Calculations on a neutral Zr interstitial in HfZr3O8 (P-42m) (24-atom cell, from the pure elements) with MACE-MPA-0 (machine-learned potential) yield an E_form of 4.5 eV.
With LDA, we obtain for a neutral Al antisite on the Pt site in Al2PtIr (P4/mmm, tetragonal) (relative to the pure elements, supercell of 32 atoms) (remark: doubtful: it includes the strain energy of another functional's geometry) an E_form of 1.8 eV.
Calculations on a neutral P vacancy in Cs3P2Cl9 (P-3m1) (28-atom cell, from the pure elements) with MACE-MPA-0 (machine-learned potential) yield an E_form of 2.6 eV.
Calculations on a neutral missing As atom (next to 3 As, 2 Ta and 3 W) in WTaAs4 (Cm, monoclinic) (relative to the pure elements, supercell of 36 atoms) with PBE yield an E_form of 1.9 eV.
With r2SCAN, we obtain for a neutral missing Hg atom in Hg3CdTe4 (P-43m, cubic) (relative to the pure elements, supercell of 32 atoms) (remark: doubtful) an E_form of 1.5 eV.
Calculations on a neutral Ge-on-Ni antisite (next to 4 Ge, 4 Pt and 2 Si) in Pt2Ni2SiGe3 (Pm) (32-atom cell, from the pure elements) with r2SCAN+rVV10 (remark: doubtful: it includes the strain energy of another functional's geometry) yield an E_form of 2.5 eV.
Calculations on a neutral F interstitial in PI3 (R-3) (32-atom cell, I-rich) with PBE+D3(BJ) yield an E_form of -1.9 eV.
With PBEsol, we obtain for a neutral O vacancy (site 4 of 4) in HfTiO4 (P21) (24-atom cell, from the pure elements) an E_form of 5.6 eV.
Calculations on a neutral O interstitial defect in Al6Cu (C2/m, monoclinic) (28-atom host supercell, Cu-rich regime) with LDA (remark: doubtful: it includes the strain energy of another functional's geometry) yield an E_form of -4.2 eV.
With LAK, we obtain for a neutral missing Sn atom in SnGe5 (P3m1, trigonal) (24-atom host supercell, Ge-rich regime) (remark: doubtful: it includes the strain energy of another functional's geometry) an E_form of 2.4 eV.
With rVV10, we obtain for a neutral Mo antisite on the S site (next to 2 Mo and 1 W) in Mo2WTaS8 (Pmm2, orthorhombic) (relative to the pure elements, supercell of 24 atoms) an E_form of 4.3 eV.
With r2SCAN, we obtain for a neutral missing Cr atom in CrTi3N4 (P4/mmm, tetragonal) (relative to the pure elements, supercell of 32 atoms) an E_form of 0.7 eV.